DFT results

[r2SCAN+rVV10] Ga2NP (Cm): enthalpy of formation = -0.35 eV/atom
[MS-PBEl] Ni2BiSbP2 (P2_1) (remark: doubtful: it includes the strain energy of another functional's geometry): enthalpy of formation = -0.15 eV/atom